First-principles data

compound & space group & system & functional & remark & E(α = 1 μm⁻¹) [eV] \\
\hline
BaNbF7 & P21/m & gap: HSE06, wavelength: 589, thickness: 500 & r2SCAN+rVV10 with independent particles and HSE06's gap, where absorption reaches 1 per μm & by direct transitions alone, 0.13 eV above the indirect gap & 7.08 \\
Li2MgSiTe4 & I-4, tetragonal & gap: HSE06, wavelength: 248, thickness: 500 & r2SCAN with independent particles and HSE06's gap, where absorption reaches 1 per μm & by direct transitions alone, 0.33 eV above the indirect gap & 2.90 \\
CaDy$_{16}$HfS$_{19}$Se$_{8}$ & Cm & gap: G0W0, wavelength: 589, thickness: 500 & r2SCAN with independent particles and G0W0's gap, where absorption reaches 1 per μm & by direct transitions alone, 0.93 eV above the indirect gap & 2.52 \\
AsClGaH & P3m1 & - & r2SCAN with independent particles and HSE06's gap, where absorption reaches 1 per μm & - & 2.23 \\
InO$_{4}$V-V & - & - & r2SCAN with independent particles and G0W0's gap, where absorption reaches 1 per μm & - & 3.13 \\
Br$_{9}$MgRb$_{3}$Ti & P-31m & - & r2SCAN with independent particles and HSE06's gap, where absorption reaches 1 per μm & - & 2.87 \\
Cu$_{2}$NiO$_{4}$Ti & P2/m & gap: HSE06, wavelength: 589, thickness: 500 & r2SCAN+U with independent particles and HSE06's gap, where absorption reaches 1 per μm & by direct transitions alone, 0.12 eV above the indirect gap & 2.26 \\
KLaP2S6 & P21/c & - & an independent-particle absorption spectrum (r2SCAN+rVV10, shifted to HSE06's gap) & by direct transitions alone, 0.07 eV above the indirect gap & 4.02 \\
Pb3LaTiNb3O14 & P1 & - & r2SCAN with independent particles and HSE06's gap, where absorption reaches 1 per μm & by direct transitions alone, 0.22 eV above the indirect gap & 2.96 \\
beta-HfS$_{3}$Sr & - & gap: HSE06, wavelength: 248, thickness: 500 & r2SCAN+rVV10 with independent particles and HSE06's gap, where absorption reaches 1 per μm & - & 2.37 \\
AgCaCdO$_{3}$ & P-1 & - & r2SCAN with independent particles and HSE06's gap, where absorption reaches 1 per μm & by direct transitions alone, 0.13 eV above the indirect gap & 0.82 \\
Lu$_{2}$O$_{7}$Sn$_{4}$ & P2$_{1}$ & - & r2SCAN with independent particles and HSE06's gap, where absorption reaches 1 per μm & by direct transitions alone, 0.08 eV above the indirect gap & 2.68 \\
Sn6SiO8 & F-43m & - & r2SCAN with independent particles and G0W0's gap, where absorption reaches 1 per μm & by direct transitions alone, 0.50 eV above the indirect gap & 3.37 \\
Ge$_{4}$SSe$_{3}$ & P-1 & - & r2SCAN+D4 with independent particles and HSE06's gap, where absorption reaches 1 per μm & 0.52 eV above the gap & 2.00 \\
GaN$_{5}$ & Cm & - & r2SCAN with independent particles and HSE06's gap, where absorption reaches 1 per μm & by direct transitions alone, 0.27 eV above the indirect gap & 4.91 \\
CuLuO$_{3}$ & Pnma & - & r2SCAN+U with independent particles and r2SCAN+U's gap, where absorption reaches 1 per μm & by direct transitions alone, 0.05 eV above the indirect gap & 1.21 \\